Simulation summary

We ran r²SCAN+rVV10 on hydroxylated m-HfO₂(-111) (2.3 nm⁻² terminal OH, 2.3 nm⁻² bridging OH) with 0.8 nm⁻² adsorbed HCl (surface unit cell of 1.31 nm²) and found that its back bonds broken per computational cell is 0.0.
We ran r²SCAN ΔSCF on r²SCAN+rVV10 geometries on a Hf atom (in C12H34HfN4; bonded to 4 N, and to O of the surface) of reacted Hf(NEtMe)4 (turned into C12H34HfN4 (with H2 from the slab, on O)) on (101) surface of α-cristobalite SiO₂ with a single-silanol density of 4.9 nm⁻² (0.61 nm⁻² coverage) (remark: its lab check passed, but had no case like this; its calibration, in a metal, may not carry over; other products may be lower; less sure for a transition metal in a compound) and found that its hafnium 4f7/2 ionisation energy referred to the adsorbate-free surface's vacuum level after calibration against a single measured line is 21.90 eV.
When the reaction H2O(g) → OH* + H* (dissociative adsorption) at the two atoms of one dimer (bare Si and bare Si) on clean Si(001)-2×1 (2.36 nm² cell) is calculated with r²SCAN+rVV10 (remark: not checked against measurements), the E_ads before reaction (negative = bound) is -0.94 eV and the reaction energy ΔE, separated reactants → product is -2.71 eV.
We ran B2GP-PLYP-D3(BJ)//ωB97X-D3(BJ) on the gas-phase dissociation GeMe(OMe)3 → Ge(OMe)3 + CH3 (remark: not checked against measurements) and found that its bond strength (BDE, 0 K) is 3.41 eV.
We ran ωB97X-D3(BJ) on the TS of the silylation WO₂Cl₂(g) + Si₂H₆(g) → WO₂(SiH₃)Cl(g) + SiH₃Cl(g) (reaction path with spin multiplicity 1) and found that its Si···Cl separation in the nascent bond is 2.50 Å and its Mayer bond index for the forming Si-Cl bond is 0.50.
When the etch step (*N)2(*NH)Si(OCH3) + HF(g) + H2O(g) → (*N)2(*NH)SiF + CH3OH(g) + H2O(g) (HF replacing OCH3, with H2O as the proton's relay) on β-Si3N4(0001) with 6.0 NH2 and 6.0 NH per nm² (1.50 nm² cell) is calculated with r²SCAN+rVV10, the ΔZPE‡ (relative to the adsorbed state) is 0.03 eV, the ZPE correction to ETS (referenced to the separated reactants) is 0.23 eV, the vibrational zero-point term in the energy of co-adsorption of both unreacted molecules is 0.20 eV and the zero-point vibrational energy (ZPVE) correction to the reaction energy, with reactants and products at infinite separation is 0.05 eV.
When an O atom (bonded to 1 In, 1 Ga and 1 Zn; 3.73 Å from the defect) at an O vacancy holding one H (charge +1; as H on metal; the missing O was bonded to 3 In and 1 Ga; nearest metals Ga at 1.9 Å, In at 2.3 Å, In at 2.4 Å, In at 2.5 Å and In at 3.0 Å) in InGaZnO₄ (amorphous, low density, 5.53 g/cm³) is calculated with DFT (r2SCAN) (remark: not checked against measurements; a learned potential made the glass; without the cell's charged background, about 0.2 eV higher per unit of positive charge; with the core hole its sign may differ), the initial-state chemical shift of the O 1s binding energy from its mean in the defect-free film is -0.01 eV and the O 1s binding energy shift in the initial-state approximation, relative to the same atom without the defect is 0.12 eV.
We ran DFT (r2SCAN) on Ta substituting for Ru at the unstable stacking fault for [001] slip on the (110) plane of RuAl (ruthenium monoaluminide) (space group Pm-3m, no. 221) (remark: not checked against measurements; this method probably overstates the magnetism; the straight path's top, though a path that relaxes sideways is lower) and found that its ΔE_seg (site adjacent to the fault plane, nearest position, negative = segregation favored) is 0.141 eV and its E_seg at the most stable site near the fault, negative for binding is -0.104 eV.
When CCHCHO* + O* -> CCHCO* + OH* on Ir (111) is calculated with harmonic transition-state theory on rev-vdW-DF2 (remark: this method missed its lab check on barriers), the base-10 logarithm of the per-site forward rate constant in s⁻¹ at 200 °C and unit coverages is -4.5, the base-10 logarithm of the per-site forward rate constant in s⁻¹ at 300 °C and unit coverages is -1.2, the base-10 logarithm of the per-site forward rate constant in s⁻¹ at 400 °C and unit coverages is 1.2 and the common logarithm of the rate constant of the back reaction in s⁻¹ per site, at 300 °C and unit coverages is -0.4.
We ran r²SCAN + SOC on half-Heusler MgNiBi (r2SCAN-relaxed structure) and found that its ρ₀λ product (constant mean free path approximation) is 12.7 ×10⁻¹⁶ Ω m².
When the gas-phase dissociative ionization e⁻ + CuCl(vtms) → CuCl + SiMe3(vinyl)⁺ + 2 e⁻ (vtms: vinyltrimethylsilane) is calculated with PBE0-D3(BJ)//ωB97X-D3(BJ) (remark: not checked against measurements), the 0 K thermochemical threshold energy is 10.78 eV.
When the gas-phase dissociative ionization e⁻ + SbH2 → SbH + H⁺ + 2 e⁻ is calculated with r²SCAN-D4//ωB97X-D3(BJ) (remark: not checked against measurements), the 0 K thermochemical threshold energy is 16.20 eV.